Computed values

single H2O inserted into amorphous In-Ga-Zn oxide (2:3:1 cation ratio) as an intact molecule or an OH pair | HISS (remark: a learned potential made the glass; not checked against measurements, and a related check on crystals missed) | standard deviation over sites beside voids of the energy as two hydroxyls less that as the whole molecule 0.38 eV
single H2O inserted into amorphous In-Ga-Zn oxide (1:3:2 cation ratio) as an intact molecule or an OH pair | HSE06 (relaxed in HSE06) (remark: a learned potential made the glass; not checked against measurements, and a related check on crystals missed) | standard deviation over sites beside voids of the energy as two hydroxyls less that as the whole molecule 0.42 eV
one added water molecule (whole or as two hydroxyls) in amorphous InGaZnO4 of low density (5.53 g/cm³) | DD-PBE0 (remark: a learned potential made the glass; not checked against measurements, and a related check on crystals missed) | standard deviation over sites beside voids of the energy as two hydroxyls less that as the whole molecule 0.28 eV